Calculated properties

HSE06 hybrid DFT run on CuInSnTe₄ in I-4 finished: volume = 34 Å³/atom
HSE06 hybrid DFT run on Mg₂Cd₂Te₃S in Pm (remark: doubtful: it includes the strain energy of another functional's geometry) finished: formation energy = -0.8 eV/atom